Computed values

r2SCAN+rVV10 run on cubic CaS (100)/rhombohedral CdCl2 (0001) interface finished: work of separation = 0.227 J/m2, shortest film–substrate distance = 3.29 Å, potential step due to the interface dipole = 0.237 eV
r2SCAN+rVV10 run on monolayer PtTe2 on Mg(0001) finished: rigid work of separation = 0.671 J/m2, out-of-plane spacing between the 2D layer and the electrode = 2.61 Å, contact work function = 3.81 eV, vacuum level with the sheet relative to that without it = 0.797 eV
r2SCAN+rVV10 run on fcc Au (111)/tetragonal ZrO2 (001) interface (remark: this method failed a lab check: work of separation) finished: work of separation = 0.637 J/m2
dielectric-dependent PBE0 run on amorphous Sc0.8Hf0.2O1.6–4H-SiC interface (remark: a learned potential made the glass) finished: calculated forbidden gap width of the dielectric = 5.97 eV
HSE06+SOC run on interface of Cd0.5Zn0.5Se with Cd0.1875Mg0.8125S0.5Se0.5 grown on Zn0.625Cd0.375Se(001) finished: conduction band offset (Cd0.1875Mg0.8125S0.5Se0.5 relative to Cd0.5Zn0.5Se) = 0.671 eV, valence band offset (Cd0.5Zn0.5Se relative to Cd0.1875Mg0.8125S0.5Se0.5) = 0.927 eV, calculated bandgap of Cd0.5Zn0.5Se = 1.74 eV, calculated bandgap of Cd0.1875Mg0.8125S0.5Se0.5 = 3.34 eV
r2SCAN+rVV10 run on cubic AgBr (111)/hexagonal CdS (10-10) interface finished: work of separation = 0.763 J/m2, shortest film–substrate distance = 2.42 Å, potential step due to the interface dipole = 0.0198 eV
r2SCAN+rVV10 run on Fm-3m KBr(100) on P63/m AcBr3(11-20) finished: work of separation = 0.161 J/m2, shortest film–substrate distance = 3.25 Å, potential step due to the interface dipole = -1.42 eV
r2SCAN+rVV10 run on cubic SrSe (100)/half-Heusler ZrCoBi (100) interface finished: work of separation = 1.45 J/m2, shortest film–substrate distance = 2.61 Å, potential step due to the interface dipole = -1.45 eV
DFT (r2SCAN) run on intermetallic MnFe4CoRh2 (space group P4/mmm) finished: volumetric mass density = 8.85 g/cm^3, energy relative to the most stable decomposition products = 18 meV/atom, cohesive energy Ec = 4.92 eV per atom, density of states at the Fermi level = 0.28 per eV per atom
r2SCAN+rVV10 run on Im-3m K(110) on P63mc AlN(11-20) (remark: this method failed a lab check: work of separation) finished: work of separation = 0.447 J/m2
DFT (r2SCAN) run on InGaAs2 (110) covered by TiGe2 finished: interfacial energy per unit area (γ_int) = 0.838 J/m2
DFT (r2SCAN) run on Ti4Mn2O (titanium manganese oxide) (space group Fd-3m) finished: magnetic moment per atom = 0.34 Bohr magnetons per atom
r2SCAN+rVV10 run on K (110)/Zr-terminated Zr2SnC (0001) (211 MAX type) finished: work of separation = 0.990 J/m2, work of adhesion (lesser of the work of separation and twice the metal surface energy) = 0.265 J/m2, wetting angle = 0 °, vertical distance across the interface = 3.47 Å
r2SCAN+rVV10 with HSE06 band edges run on rock-salt LiF (100) on top of tetragonal BaWO4 (001) finished: valence band offset (LiF relative to BaWO4) = -1.42 eV, conduction band offset (LiF relative to BaWO4) = 4.21 eV
r2SCAN+rVV10 with HSE06 band edges run on P3221 SiO2(10-10) on R-3c TeO3(01-12) finished: valence band offset (SiO2 relative to TeO3) = 0.122 eV, conduction band offset (SiO2 relative to TeO3) = 4.84 eV
DFT (r2SCAN) run on ZnSe (001) covered by Ni finished: interfacial energy per unit area (γ_int) = 1.44 J/m2